With DFT-r2SCAN, we obtain for monoclinic BaAuO$_{2}$ in C2/m an average volume per atom of 18 Å^3/atom.

With DFT (LDA), we obtain for cubic YPd$_{2}$Ga in Fm$\bar{3}$m an average volume per atom of 17 Å^3/atom.